DFT results

We ran ωB97X-D3(BJ) on the gas-phase ligand exchange RuCl4 + SiH2I2 → RuCl3I + SiH2ClI (remark: a ground state's spin is unsure) and found that its internuclear separation of the reacting Ru–Cl bond in the first reactant is 2.16 Å, its Mayer bond order of the first reactant's reacting ruthenium–chlorine bond is 1.10 and its Ru partial charge in the first reactant (Hirshfeld scheme) is 0.51 e.